Simulation summary

Mg-Zr codoped zincblende Al$_{0.75}$Sc$_{0.25}$N with 8.33% and 8.33% of the cations replaced, respectively, σ = 0, single SQS configuration, Al$_{28}$Sc$_{12}$Zr$_4$Mg$_4$N$_{48}$
functional: PBEsol
remark: not checked against measurements
unit-cell parameter a: 4.570 Å

polar orthorhombic (Pca21) HfO2 with Ba on 6.25% of the cation sites and Nb on 12.5% of the cation sites, stress-free, one quasi-random Hf26Nb4Ba2O64 cell
functional: HSE06
remark: not checked against measurements
unit-cell parameter a: 5.296 Å
b lattice parameter: 5.075 Å
c-axis lattice parameter: 5.091 Å

GaN in the flat-layer P6_3/mmc-type hexagonal structure (planarity imposed), with Be on 16.7% and Ti on 16.7% of cation sites, σ = 0, single SQS configuration, Ga$_{32}$Be$_8$Ti$_8$N$_{48}$
functional: LDA
remark: not checked against measurements
unit-cell parameter a: 3.231 Å
c-axis lattice parameter: 4.586 Å